{"compound": "Ga2TeSe", "system": "ultrathin sheet", "method": "DFT-PBE", "E_mix (reference: GaTe and GaSe sheets of the same type) [meV atom⁻¹]": 11.10}
{"compound": "Ga3Te2Se", "system": "ultrathin sheet", "method": "PET-OMat-S (machine-learned potential)", "E_mix (reference: GaTe and GaSe sheets of the same type) [meV atom⁻¹]": 8.358}